Computed values

Q: What does LDA give for Ti2Ni3Pd3 in #21?
A: The density of states N(E) averaged over approximately EF ± 0.4 eV is 0.858 states/eV per atom and the formation energy referenced to the I4/mmm phases of TiPd3 and TiNi3 is 40.91 meV per atom.

Q: What does TM give for SrSi2 in P-3m1?
A: The density of states N(E) averaged over approximately EF ± 0.4 eV is 0.264 states/eV per atom.

Task: estimate the HSE06+D3(BJ) result for NbS2 in R-3m.
Answer: density of states N(E) averaged over approximately EF ± 0.4 eV 0.401 states/eV per atom

Q: What does PBEsol give for Ni3PdSi8 in #221?
A: The density of states N(E) averaged over approximately EF ± 0.4 eV is 0.290 states/eV per atom and the formation energy referenced to the Fm-3m phases of NiSi2 and PdSi2 is 13.46 meV per atom.

Task: estimate the AM05 result for MgRuO4F in C2/m.
Answer: density of states N(E) averaged over approximately EF ± 0.4 eV 0.524 states/eV per atom, near-EF spin polarization 33.73 % and maximum local spin moment 0.479 μ_B

Task: estimate the HISS result for Mg3HgRhNi in C2.
Answer: density of states N(E) averaged over approximately EF ± 0.4 eV 0.281 states/eV per atom and formation energy referenced to the I422 phases of Mg4RhNi and Hg4RhNi -56.84 meV per atom

Task: estimate the LDA result for MgPtCu2 in #123.
Answer: density of states N(E) averaged over approximately EF ± 0.4 eV 0.223 states/eV per atom

Q: What does WC give for Ag7AuSn2Sb2 in #42?
A: The density of states N(E) averaged over approximately EF ± 0.4 eV is 0.317 states/eV per atom.

Q: What does AM05 give for Sc4TiVPt6 in #12?
A: The density of states N(E) averaged over approximately EF ± 0.4 eV is 0.832 states/eV per atom, the near-EF spin polarization is 9.20 % and the maximum local spin moment is 2.203 μ_B.

Q: What does HSE06+D3(BJ) give for NbWS4 in #10?
A: The density of states N(E) averaged over approximately EF ± 0.4 eV is 0.352 states/eV per atom and the highest zone-center phonon frequency of the computed cell is 443.8 1/cm.

Task: estimate the r2SCAN result for Sc4Zn3CuSn4 in #44.
Answer: density of states N(E) averaged over approximately EF ± 0.4 eV 0.401 states/eV per atom

Q: What does HLE17 give for PtPbSe in Pca21 (on the lattice of PtSnSe)?
A: The density of states N(E) averaged over approximately EF ± 0.4 eV is 0.254 states/eV per atom.

Q: What does optB88-vdW give for La3Bi6SbAs2 in #12 (+0.5% biaxial strain in the (010) plane)?
A: The density of states N(E) averaged over approximately EF ± 0.4 eV is 0.595 states/eV per atom.

Q: What does r²SCAN+rVV10 give for NbReMo2Se8 in Pmm2 (+3% biaxial strain in the (010) plane)?
A: The density of states N(E) averaged over approximately EF ± 0.4 eV is 0.394 states/eV per atom, the E(ε) − E(0) is 22.81 meV per atom and the half-trace of the in-plane stress tensor (compression negative) is 5.690 GPa.

Q: What does PBEsol+D3(BJ) give for LaAgMg3In2 in #115?
A: The density of states N(E) averaged over approximately EF ± 0.4 eV is 0.467 states/eV per atom and the formation energy referenced to the P4/mmm phases of LaAgIn5 and LaAgMg5 is -96.63 meV per atom.

Q: What does TM give for hcp Sc in P63/mmc?
A: The density of states N(E) averaged over approximately EF ± 0.4 eV is 1.717 states/eV per atom.

Task: estimate the HSE06 result for VRuCoPt in #47.
Answer: density of states N(E) averaged over approximately EF ± 0.4 eV 0.385 states/eV per atom and highest zone-center phonon frequency of the computed cell 293.8 1/cm

Task: estimate the TM result for HfTi2Ir9 in #164.
Answer: density of states N(E) averaged over approximately EF ± 0.4 eV 0.694 states/eV per atom and formation energy referenced to the Pm-3m phases of TiIr3 and HfIr3 9.399 meV per atom

Task: estimate the LDA result for PdSn2 in #225 (remark: doubtful).
Answer: density of states N(E) averaged over approximately EF ± 0.4 eV 0.402 states/eV per atom

Q: What does r2SCAN give for ZnAu in R-3m (4 + 4 superlattice)?
A: The density of states N(E) averaged over approximately EF ± 0.4 eV is 0.278 states/eV per atom.

Q: What does vdW-DF-C09 give for NaCl-type CuO?
A: The density of states N(E) averaged over approximately EF ± 0.4 eV is 0.711 states/eV per atom and the highest zone-center phonon frequency of the computed cell is 443.9 1/cm.

Q: What does HISS give for ordered Sr0.25Ca0.75RhSn in #107?
A: The density of states N(E) averaged over approximately EF ± 0.4 eV is 0.441 states/eV per atom and the formation energy referenced to the P4/nmm phases of SrRhSn and CaRhSn is 3.900 meV per atom.

Q: What does rMS-RPBEl give for ordered Mg0.5Cd0.5Cu2O3 in #25?
A: The density of states N(E) averaged over approximately EF ± 0.4 eV is 0.326 states/eV per atom.

Q: What does PBEsol give for ordered RuRh2In2.5Ga0.5 in #107 (+3% uniaxial strain along [110])?
A: The density of states N(E) averaged over approximately EF ± 0.4 eV is 0.449 states/eV per atom, the E(ε) − E(0) is 5.860 meV per atom and the uniaxial stress (tension positive) is 3.756 GPa.

Q: What does AM05 give for LiIrNiGa in #44?
A: The density of states N(E) averaged over approximately EF ± 0.4 eV is 0.389 states/eV per atom.

Q: What does PBEsol give for LaPt2Au in #12?
A: The density of states N(E) averaged over approximately EF ± 0.4 eV is 0.359 states/eV per atom.

Q: What does HSE06 give for ZrTi2N3 in #129?
A: The density of states N(E) averaged over approximately EF ± 0.4 eV is 0.305 states/eV per atom.

Q: What does HSE06 give for rocksalt InAs?
A: The density of states N(E) averaged over approximately EF ± 0.4 eV is 0.463 states/eV per atom.

Task: estimate the optB86b-vdW result for Zr3PtSe8 in #164 (at 6 GPa).
Answer: density of states N(E) averaged over approximately EF ± 0.4 eV 0.213 states/eV per atom

Task: estimate the r2SCAN result for Hf4GaPbAs6 in #121.
Answer: density of states N(E) averaged over approximately EF ± 0.4 eV 0.372 states/eV per atom, Hill-averaged shear modulus GH 44.00 GPa, VRH Young's modulus 116.5 GPa, elastic stiffness constant C11 236.0 GPa, elastic stiffness constant C12 30.84 GPa and elastic stiffness constant C13 64.03 GPa

Task: estimate the HSE06+D3(BJ) result for Hf2TiSnS4Se4 in #12.
Answer: density of states N(E) averaged over approximately EF ± 0.4 eV 0.075 states/eV per atom

Task: estimate the LDA result for PtIn in #166.
Answer: density of states N(E) averaged over approximately EF ± 0.4 eV 0.367 states/eV per atom